Simulation summary

Within the Boltzmann equation for a metal (r2SCAN, scaled by Ziman's formula, with PBEsol's spin-orbit correction), Hf1 Ni2 Sb1 in P6_3/mmc is found to have a phonon-limited resistivity at 77 K by Ziman's formula in r2SCAN, with any correction for spin-orbit coupling of 8.73 μΩ cm.